Simulation summary

Task: estimate the ωB97M-V//ωB97X-D3(BJ) result for the gas-phase dissociation Co(CO)2(NO)(SMe2) → Co(CO)(NO)(SMe2) + CO (remark: not checked against measurements; spin-contaminated).
Answer: bond dissociation energy D_0 1.10 eV

Q: What does CCSD(T)//ωB97X-D3(BJ) give for the gas-phase dissociation InF3(NCMe) → InF3 + MeCN (NCMe: acetonitrile) (remark: not checked against measurements)?
A: The bond dissociation energy D_0 is 1.14 eV.

Q: What does r2SCAN-D4//ωB97X-D3(BJ) give for the gas-phase dissociation Co(acac)(CO) → Co(CO) + acac (acac: acetylacetonato) (remark: not checked against measurements)?
A: The bond dissociation energy D_0 is 4.60 eV.

Q: What does B2GP-PLYP-D3(BJ)//ωB97X-D3(BJ) give for Y(NCO)3 → Y(NCO)2 + NCO (gas phase) (remark: not checked against measurements)?
A: The bond dissociation energy D_0 is 5.39 eV.

Task: estimate the PBE0-D3(BJ)//ωB97X-D3(BJ) result for the gas-phase dissociation MnCp(CO)(NCMe) → Mn(CO)(NCMe) + Cp (NCMe: acetonitrile) (remark: not checked against measurements; a ground state's spin is unsure).
Answer: bond dissociation energy D_0 2.86 eV

Q: What does B2GP-PLYP-D3(BJ)//ωB97X-D3(BJ) give for homolysis of the CoCl(thf)–Cl bond in gas-phase CoCl2(thf) (thf: tetrahydrofuran) (remark: not checked against measurements; spin-contaminated)?
A: The bond dissociation energy D_0 is 3.68 eV.

Q: What does CCSD(T)//ωB97X-D3(BJ) give for AsH2(NiPr2) → AsH2 + NiPr2 (gas phase) (remark: not checked against measurements)?
A: The bond dissociation energy D_0 is 2.18 eV.

Task: estimate the CCSD(T)//ωB97X-D3(BJ) result for the gas-phase dissociation GaCpMe2 → GaMe2 + Cp (remark: not checked against measurements).
Answer: bond dissociation energy D_0 3.04 eV